Simulation summary

HfTi3Si3Ge [Pm]; r²SCAN; ΔH_f -0.8 eV per atom
InGaAlAs3(11-20) surface [P3m1], film thickness 4.1 Å; PBEsol; calculated E_g (direct) 1.722 eV